Task: estimate the LAK result for Cs2HgGeS4 (space group C2) (remark: doubtful: it includes the strain energy of another functional's geometry).
Answer: heat of formation -0.90 eV per atom

Task: estimate the LDA result for InGa2N2As (space group Imm2) (remark: doubtful: it includes the strain energy of another functional's geometry).
Answer: heat of formation -0.21 eV per atom

Task: estimate the PBEsol result for InGa5P5As (space group P3m1).
Answer: heat of formation -0.34 eV per atom

Q: What does PBEsol give for AgAlTe2 (space group P-4m2)?
A: The heat of formation is -0.27 eV per atom.

Task: estimate the r2SCAN result for Sn3Pb3C4Ge2 (space group Cm).
Answer: heat of formation 0.86 eV per atom

Task: estimate the r2SCAN+rVV10 result for Hf4Ir4BiSb3 (space group P-43m).
Answer: heat of formation -0.97 eV per atom

Q: What does r2SCAN give for Sr4Al6O12Te (space group I-43m)?
A: The heat of formation is -3.23 eV per atom.

Q: What does PBEsol give for Ba3Y (space group P-6m2)?
A: The heat of formation is 0.16 eV per atom.

Task: estimate the optB88-vdW result for Mn4Ru2Al3Ga3 (space group I4/mmm) (remark: doubtful: it includes the strain energy of another functional's geometry).
Answer: heat of formation -0.21 eV per atom

Task: estimate the vdW-DF2 result for Ba3Y2S6 (space group I4/mmm).
Answer: heat of formation -2.47 eV per atom

Task: estimate the HSE06 result for Mo2RuCu (space group Fm-3m).
Answer: heat of formation 0.53 eV per atom

Q: What does r2SCAN give for CdGe2O2Br2 (space group C2/m) (remark: doubtful: it includes the strain energy of another functional's geometry)?
A: The heat of formation is -1.09 eV per atom.